Relaxed structures from a DFT study of a regular Si-N bond near the interface of Si3N4 on the polar faces of Al0.25Ga0.75N

They can include metastable forms and reference structures, such as a clean host or a free molecule. Learned potentials proposed many of the starting structures, and made any amorphous part.

A reaction's end (Al20Ga55H22N146Si50, net moment 1 μB), relaxed in HSE06:
293
Lattice="11.4786 0 0 -0.4415 11.4701 0 -0.3003 -0.2072 23.7841" pbc="T T T"
H 7.293 10.317 0.017
N 10.202 1.204 0.475
N 0.04 6.635 0.531
N 9.174 4.412 0.675
N 6.993 1.983 0.799
N 3.835 2.719 0.827
N 0.75 3.531 0.833
N 6.091 5.03 0.76
N 2.134 8.894 0.85
N 10.554 9.682 0.836
N 4.305 11.077 0.767
N 8.305 7.374 0.916
N 5.247 8.043 0.912
N 1.644 0.441 0.997
N 3.102 5.805 0.96
N 7.47 10.422 1.004
Ga 8.744 2.503 1.24
Ga 10.138 7.859 1.331
Al 9.249 10.972 1.319
Ga 6.542 0.276 1.419
Ga 3.4 0.906 1.442
Al 0.383 1.709 1.363
Ga 5.692 3.198 1.393
Ga 10.95 4.882 1.39
Ga 7.834 5.577 1.438
Ga 1.79 7.049 1.371
Al 0.837 10.175 1.393
Ga 2.58 4.096 1.456
Al 4.765 6.27 1.451
Ga 6.99 8.632 1.543
Ga 3.906 9.328 1.495
N 8.793 2.518 3.25
N 9.226 10.94 3.235
N 0.358 1.758 3.271
N 10.964 4.848 3.304
N 10.103 7.842 3.292
N 0.863 10.081 3.314
N 6.527 0.207 3.368
N 3.495 0.956 3.381
N 5.662 3.323 3.353
N 2.575 4.055 3.402
N 7.826 5.549 3.363
N 4.827 6.33 3.372
N 1.733 7.114 3.369
N 3.9 9.323 3.419
N 6.949 8.615 3.45
Ga 1.687 0.445 3.917
Ga 10.095 1.243 3.942
Ga 6.998 2.015 3.924
Ga 9.203 4.289 3.948
Al 3.042 5.831 3.917
Ga 10.55 9.65 3.924
Ga 3.905 2.759 3.988
Ga 0.803 3.525 3.964
Al 6.09 5.058 3.972
Ga -0.033 6.609 3.99
Ga 8.332 7.343 3.976
Al 5.217 8.079 4.013
Al 2.138 8.857 3.99
Ga 7.454 10.436 3.968
Ga 4.348 11.142 4.035
N 3 5.843 5.845
N 1.695 0.461 5.888
N 10.098 1.228 5.892
N 6.988 1.958 5.897
N 3.895 2.751 5.928
N 0.775 3.544 5.917
N 9.252 4.3 5.898
N 6.108 5.043 5.857
N -0.031 6.559 5.94
N 8.336 7.361 5.912
N 5.193 8.129 5.892
N 2.164 8.854 5.893
N 10.537 9.652 5.877
N 7.423 10.455 5.919
N 4.369 11.13 5.984
Al 6.549 0.213 6.53
Ga 8.762 2.499 6.51
Ga 5.67 3.259 6.531
Ga 2.57 4.052 6.52
Al 10.983 4.802 6.521
Ga 7.874 5.558 6.496
Ga 4.774 6.32 6.513
Al 1.723 7.094 6.487
Ga 10.114 7.875 6.53
Ga 6.976 8.644 6.503
Al 3.894 9.364 6.521
Ga 0.832 10.146 6.545
Ga 9.212 10.916 6.541
Ga 3.454 0.965 6.562
Ga 0.385 1.738 6.555
N 6.538 0.215 8.434
N 10.992 4.789 8.416
N 7.827 5.552 8.431
N 1.727 7.095 8.377
N 6.946 8.625 8.447
N 3.922 9.328 8.41
N 3.424 1 8.523
N 0.417 1.7 8.524
N 8.758 2.501 8.452
N 5.632 3.283 8.488
N 2.612 4.007 8.479
N 4.827 6.314 8.472
N 10.106 7.91 8.472
N 0.846 10.19 8.517
N 9.212 10.913 8.492
Ga 9.199 4.309 9.027
Al 6.106 5.032 9.049
Ga -0.038 6.602 9.023
Ga 8.314 7.358 9.014
Al 5.222 8.088 9.027
Ga 10.088 1.234 9.106
Ga 6.981 1.998 9.09
Al 3.898 2.757 9.101
Ga 0.844 3.515 9.129
Ga 3.022 5.814 9.088
Ga 2.154 8.856 9.107
Ga 7.427 10.408 9.084
Ga 4.311 11.132 9.063
Al 1.718 0.452 9.165
Ga 10.56 9.692 9.189
N 9.195 4.312 10.949
N 6.127 4.999 10.943
N -0.019 6.64 10.946
N 8.342 7.379 10.922
N 5.21 8.083 10.914
N 10.067 1.293 11.049
N 3.902 2.764 11
N 2.964 5.841 11.035
N 7.43 10.409 11.046
N 4.265 11.045 11.002
N 1.686 0.45 11.086
N 7.037 1.979 11.06
N 0.819 3.495 11.124
N 2.177 8.805 11.074
N 10.556 9.753 11.207
Ga 10.968 4.864 11.524
Ga 6.464 0.166 11.591
Al 0.353 1.706 11.643
Al 8.786 2.577 11.574
Ga 5.668 3.227 11.628
Ga 7.86 5.617 11.579
Ga 4.782 6.269 11.556
Ga 10.096 7.898 11.601
Ga 6.982 8.593 11.562
Al 3.925 9.262 11.6
Ga 3.474 0.964 11.702
Al 1.668 7.071 11.674
Ga 2.604 4.057 11.78
Ga 9.13 11.026 11.753
Ga 0.942 10.115 11.865
H 0.237 1.506 13.221
H 3.704 1.118 13.284
N 6.096 0.026 13.425
N 8.942 2.944 13.38
N 6.973 8.272 13.448
N 10.795 5.197 13.45
N 8.075 5.764 13.493
N 5.008 6.101 13.453
N 1.386 7.156 13.545
N 9.984 7.809 13.492
N 4.052 8.685 13.552
N 5.571 3.138 13.732
N 2.948 4.279 13.657
N 9.02 0.004 13.805
N 1.57 9.832 13.812
H 6.541 3.393 13.945
H -0.019 4.533 13.874
Si 9.152 4.563 13.926
H 4.258 9.617 13.944
Si 8.389 7.406 14.004
Si 5.483 7.611 14.04
Si -0.221 6.838 14.112
Si 4.548 4.651 14.215
H 0.452 2.649 14.304
Si 2.377 8.346 14.313
H 9.318 10.982 14.357
Si 5.612 1.354 14.456
Si 6.956 11.195 14.488
Si 8.843 1.726 14.565
N 0.555 3.391 15.006
Si 2.173 3.908 15.124
Si 0.899 10.606 15.109
N 7.265 1.391 15.15
N 1.529 0.807 15.377
N 10.675 10.655 15.526
N 9.204 4.315 15.593
N 3.369 2.747 15.706
N 8.456 7.852 15.71
N 4.661 0.479 15.768
N 10.103 1.84 15.762
N 5.681 7.658 15.751
N 6.584 10.182 15.786
N 4.696 4.84 15.947
N -0.392 6.788 15.863
Si 10.618 3.46 16.022
N 2.802 8.05 16.005
Si -0.094 0.81 16.133
Si 3.025 1.186 16.142
H 9.038 5.104 16.201
N 1.941 5.257 16.251
Si 7.028 8.591 16.287
Si 9.799 7.582 16.743
Si 4.366 7.936 16.744
N 1.281 10.024 16.747
Si 4.529 3.35 16.842
Si 5.266 10.871 16.775
H 6.411 2.063 16.925
Si 0.486 5.754 17.003
Si 3.433 5.4 17.054
Si -0.37 10.202 17.146
N 4.237 9.582 17.375
N 11.065 4.217 17.465
Si 2.504 9.166 17.451
N 5.686 2.368 17.579
H 6.808 6.054 17.693
N 2.591 1.364 17.786
N 10.291 8.916 17.779
N -0.148 0.317 17.854
N 9.399 6.433 17.939
N 4.047 6.709 17.949
N 6.84 0.127 18.028
N 7.075 8.773 18.002
N 3.491 4.013 18.06
H 2.044 0.622 18.196
N 0.599 6.751 18.436
H 8.748 2.146 18.509
Si 7.928 5.997 18.647
Si 7.362 10.366 18.726
Si 2.671 2.736 18.797
Si 10.06 3.894 18.903
Si 5.903 1.288 19.008
N 9.649 2.212 18.972
N 8.354 4.434 19.197
Si 10.565 6.518 19.224
N 2.105 8.852 19.188
Si 10.364 0.687 19.271
N 8.97 10.677 19.346
Si 10.101 9.301 19.477
Si 6.498 8.128 19.565
Si 4.268 6.286 19.669
N 4.983 -0.056 19.809
N 1.302 3.034 19.829
Si 1.598 7.273 19.784
N 10.93 4.983 19.929
N 3.814 2.3 19.979
N 5.42 4.913 20.027
N 2.558 5.868 20.124
N 7.494 6.863 20.097
N 4.892 7.93 20.117
N 6.396 2.492 20.223
N 9.89 7.779 20.164
N 6.638 9.757 20.167
N 2.139 0.325 20.35
Si 7.103 4.061 20.291
N -0.034 9.894 20.414
Si 1.708 10.069 20.44
Si 1.125 4.663 20.464
Si 3.77 0.735 20.65
Si 4.893 3.373 20.609
Si 4.784 9.747 20.646
Si 1.126 1.597 20.906
N 10.984 0.944 20.989
H -0.395 10.669 20.98
Si 8.688 7.376 21.315
N 0.69 7.368 21.396
H 0.15 8.231 21.35
N 3.149 9.893 21.51
Si 7.261 10.091 21.765
N 8.377 0.274 22.022
N 7.346 4.328 22.031
N 0.771 4.833 22.179
N 9.543 6.032 22.21
N 8.191 8.739 22.175
H 7.572 0.825 22.336
N 4.063 0.942 22.331
N 4.506 3.647 22.266
N 5.532 10.154 22.253
Si 9.815 1.253 22.367
N 1.662 2.296 22.398
N 10.106 3.035 22.383
H 5.462 6.144 22.392
Si -0.17 6.244 22.488
Si 8.956 4.408 22.685
Si 5.762 4.753 22.788
Si 4.048 10.828 22.797
Si 3.42 2.416 22.888
Si 0.365 3.354 22.89
H 0.762 10.91 23.242
H 1.887 8.694 23.613
H 10.235 9.471 23.597
H 7.953 7.334 23.691
H 4.977 7.888 23.677

A reaction's end (Al20Ga55H22N146Si50, net moment 1 μB), relaxed in HSE06:
293
Lattice="11.4786 0 0 -0.4415 11.4701 0 -0.3003 -0.2072 23.7841" pbc="T T T"
H 7.309 10.402 0.046
N 0.029 6.627 0.523
N 10.074 1.241 0.72
N 9.148 4.414 0.688
N 6.942 2.004 0.83
N 3.819 2.729 0.825
N 0.725 3.503 0.825
N 6.07 5.047 0.757
N 2.09 8.929 0.84
N 4.28 11.086 0.77
N 1.609 0.482 0.892
N 8.287 7.393 0.915
N 5.214 8.054 0.914
N 10.521 9.724 0.851
N 3.076 5.82 0.955
N 7.434 10.437 1.045
Ga 8.698 2.495 1.307
Ga 10.123 7.881 1.322
Ga 6.51 0.295 1.447
Ga 3.346 0.905 1.45
Al 0.315 1.685 1.414
Ga 5.676 3.225 1.432
Ga 2.541 4.109 1.439
Ga 10.925 4.87 1.393
Ga 7.823 5.594 1.44
Ga 1.763 7.07 1.37
Al 0.804 10.235 1.4
Al 9.199 11.001 1.41
Al 4.74 6.282 1.45
Ga 6.961 8.645 1.543
Ga 3.874 9.34 1.498
N 0.342 1.76 3.315
N 8.746 2.539 3.318
N 10.944 4.85 3.308
N 10.089 7.852 3.289
N 0.843 10.11 3.312
N 9.195 10.933 3.308
N 6.5 0.219 3.394
N 3.467 0.968 3.384
N 5.632 3.342 3.378
N 2.55 4.066 3.39
N 7.805 5.565 3.366
N 4.803 6.34 3.371
N 1.712 7.129 3.366
N 3.875 9.334 3.421
N 6.923 8.622 3.454
Al 3.02 5.841 3.913
Ga 10.532 9.654 3.942
Ga 1.667 0.461 3.95
Ga 10.063 1.256 3.964
Ga 6.966 2.027 3.96
Ga 3.875 2.773 3.994
Ga 0.784 3.533 3.975
Ga 9.177 4.305 3.968
Al 6.069 5.076 3.982
Ga -0.054 6.615 3.988
Ga 8.313 7.358 3.975
Al 5.194 8.089 4.015
Al 2.114 8.872 3.99
Ga 7.42 10.438 3.996
Ga 4.321 11.153 4.044
N 2.983 5.849 5.842
N 1.681 0.467 5.91
N 10.08 1.236 5.916
N 6.963 1.966 5.925
N 3.875 2.759 5.933
N 0.76 3.553 5.927
N 9.237 4.315 5.916
N 6.092 5.054 5.865
N -0.046 6.565 5.939
N 8.321 7.371 5.913
N 5.175 8.137 5.894
N 2.146 8.861 5.893
N 10.528 9.655 5.892
N 7.4 10.46 5.942
N 4.348 11.137 5.992
Al 6.528 0.219 6.545
Ga 8.744 2.509 6.52
Ga 5.649 3.27 6.54
Ga 2.553 4.061 6.526
Al 10.969 4.811 6.529
Ga 7.859 5.571 6.503
Ga 4.756 6.329 6.515
Al 1.707 7.101 6.485
Ga 10.1 7.879 6.535
Ga 6.959 8.648 6.51
Al 3.878 9.371 6.524
Ga 9.197 10.921 6.547
Ga 3.439 0.973 6.575
Ga 0.368 1.747 6.566
Ga 0.818 10.15 6.559
N 6.524 0.217 8.445
N 10.984 4.794 8.422
N 7.817 5.559 8.436
N 1.718 7.098 8.375
N 3.914 9.331 8.412
N 3.415 1.005 8.532
N 0.409 1.704 8.534
N 8.746 2.507 8.461
N 5.619 3.29 8.495
N 2.602 4.011 8.484
N 4.816 6.319 8.473
N 10.097 7.912 8.476
N 6.937 8.626 8.452
N 0.839 10.193 8.527
N 9.203 10.915 8.498
Ga 9.19 4.315 9.027
Ga -0.045 6.606 9.024
Ga 8.306 7.362 9.019
Al 5.215 8.092 9.028
Ga 10.078 1.238 9.107
Ga 6.969 2.002 9.09
Al 3.888 2.762 9.106
Ga 0.836 3.519 9.133
Al 6.098 5.037 9.051
Ga 3.013 5.818 9.088
Ga 2.148 8.857 9.107
Ga 7.418 10.41 9.085
Ga 4.3 11.134 9.069
Al 1.709 0.456 9.171
Ga 10.551 9.695 9.192
N 9.192 4.315 10.948
N 6.126 5 10.943
N -0.019 6.641 10.946
N 8.342 7.379 10.925
N 5.211 8.085 10.915
N 10.064 1.295 11.049
N 3.899 2.764 11.003
N 2.964 5.841 11.033
N 7.427 10.409 11.045
N 4.26 11.044 11.008
N 1.684 0.451 11.093
N 7.032 1.978 11.058
N 0.819 3.497 11.128
N 2.178 8.801 11.07
N 10.556 9.753 11.209
Ga 10.965 4.864 11.52
Ga 6.463 0.165 11.588
Al 0.348 1.709 11.643
Al 8.78 2.58 11.565
Ga 5.667 3.227 11.624
Ga 7.858 5.618 11.582
Ga 4.781 6.272 11.553
Ga 10.097 7.898 11.601
Ga 6.983 8.594 11.562
Al 3.925 9.261 11.601
Ga 3.473 0.965 11.707
Al 1.668 7.069 11.669
Ga 9.128 11.025 11.75
Ga 2.605 4.058 11.779
Ga 0.945 10.111 11.856
H 0.226 1.514 13.221
H 3.719 1.123 13.287
N 6.103 0.016 13.422
N 8.932 2.946 13.368
N 10.8 5.19 13.447
N 5.023 6.1 13.446
N 6.988 8.274 13.449
N 8.081 5.763 13.496
N 1.398 7.143 13.542
N 9.996 7.803 13.492
N 4.069 8.675 13.548
N 5.587 3.134 13.724
N 2.968 4.278 13.651
N 9.024 -0.004 13.79
N 1.608 9.817 13.787
H 6.561 3.385 13.927
H -0.01 4.527 13.865
Si 9.156 4.558 13.924
H 4.268 9.608 13.94
Si 8.401 7.404 14.004
Si 5.499 7.608 14.036
Si -0.209 6.829 14.106
Si 4.569 4.648 14.204
H 0.478 2.656 14.283
Si 2.397 8.329 14.303
H 9.33 10.976 14.334
Si 5.625 1.349 14.448
Si 8.85 1.719 14.542
Si 6.965 11.184 14.482
N 0.582 3.387 14.996
N 7.278 1.382 15.143
Si 2.198 3.905 15.117
Si 0.935 10.594 15.076
N 1.562 0.797 15.337
N 10.706 10.634 15.46
N 9.22 4.303 15.59
N 10.128 1.833 15.709
N 3.399 2.747 15.696
N 5.698 7.652 15.747
N 8.471 7.846 15.71
N 4.678 0.475 15.765
N 6.6 10.175 15.784
N 4.728 4.84 15.933
N -0.372 6.778 15.855
Si 10.64 3.449 16.005
N 2.821 8.035 15.997
Si -0.073 0.795 16.061
Si 3.045 1.184 16.121
H 9.067 5.098 16.196
N 1.97 5.248 16.251
Si 7.043 8.584 16.287
Si 9.82 7.572 16.735
Si 4.385 7.933 16.74
N 1.296 10.015 16.719
Si 4.57 3.349 16.823
Si 5.281 10.866 16.772
H 6.44 2.046 16.916
Si 3.467 5.397 17.044
Si 0.509 5.744 16.992
Si -0.362 10.191 17.092
N -0.389 4.213 17.445
Si 2.515 9.157 17.428
N 4.245 9.579 17.365
N 5.72 2.364 17.57
H 6.826 6.05 17.68
N -0.138 0.311 17.765
N 2.593 1.37 17.762
N 10.32 8.908 17.759
N 9.418 6.423 17.932
N 4.07 6.705 17.946
N 6.847 0.117 18.027
N 7.077 8.763 18.002
H 2.013 0.642 18.149
N 3.543 4.012 18.05
H 8.739 2.179 18.296
N 0.617 6.735 18.431
Si 7.943 6 18.638
Si 7.375 10.357 18.725
N 9.611 2.217 18.812
Si 2.738 2.732 18.775
Si 10.056 3.889 18.863
Si 5.919 1.286 19.008
Si 10.35 0.712 19.148
N 8.371 4.445 19.198
Si 10.583 6.5 19.22
N 2.121 8.835 19.171
N 8.99 10.674 19.284
Si 10.122 9.302 19.46
Si 6.518 8.124 19.569
Si 4.289 6.283 19.664
N 5.021 -0.08 19.82
Si 1.614 7.258 19.772
N 3.893 2.26 19.933
N 1.412 3.054 19.851
N 10.953 4.951 19.91
N 5.44 4.911 20.019
N 2.579 5.861 20.122
N 7.512 6.856 20.091
N 4.91 7.925 20.12
N 6.435 2.491 20.224
N 9.912 7.773 20.154
N 6.672 9.745 20.181
N 2.175 0.31 20.316
Si 7.13 4.066 20.293
N -0.016 9.893 20.422
Si 1.726 10.053 20.401
Si 1.151 4.664 20.459
Si 3.799 0.71 20.638
Si 4.932 3.366 20.582
Si 4.811 9.734 20.655
N 10.998 0.997 20.751
Si 1.101 1.573 20.751
H -0.372 10.749 20.867
Si 8.713 7.351 21.311
H 0.142 8.175 21.349
N 0.703 7.324 21.39
N 3.15 9.894 21.509
Si 7.293 10.059 21.792
N 7.336 4.34 22.035
N 8.444 0.197 22.081
N 4.521 3.654 22.238
N 0.785 4.758 22.178
N 9.559 5.991 22.194
N 8.206 8.692 22.191
H 7.651 0.81 22.285
N 4.075 0.93 22.325
N 5.543 10.129 22.264
N 1.599 2.146 22.407
N 10.065 2.99 22.396
H 5.443 6.156 22.381
Si 9.947 1.127 22.456
Si -0.16 6.194 22.487
Si 8.942 4.376 22.697
Si 5.769 4.776 22.786
Si 4.063 10.808 22.805
Si 3.547 2.417 22.907
Si 0.261 3.304 22.888
H 1.462 1.318 23.051
H 1.867 8.702 23.605
H 10.139 9.53 23.613
H 7.936 7.366 23.689
H 4.948 7.903 23.679
